When gaseous Sb(NMe2)3 is calculated with PBE0-D3(BJ), the d_min(Sb-N), central atom to ligand is 2.022 angstrom, the longest Sb-N bond length, centre to ligand is 2.039 angstrom, the q_IAO of the central Sb is 1.10 e and the atoms-in-molecules (AIM) charge of the central Sb atom is 1.61 e.